Simulation summary

A sheet of LiOH [P4/nmm] (1 layer) was studied in r2SCAN+D3(BJ), where its cleavage energy equals 0.4 J m⁻².
Within PBE+D3(BJ), a 2D sheet of 2H-cadmium(II) iodide [P-3m1, No. 164] (1 layer) is found to have a cleavage energy of 0.2 J m⁻².
Within PET-MAD-S 1.6+D3(BJ) (machine-learned potential), a sheet of In2SeS [R3m] (4 layers) is found to have a cleavage energy of 0.3 J m⁻².
A 2D sheet of monoclinic molybdenum sulfide selenide (MoSeS) [C2/m, No. 12] (1 layer) was studied in PBE+D3(BJ), where its cleavage energy equals 0.5 J m⁻².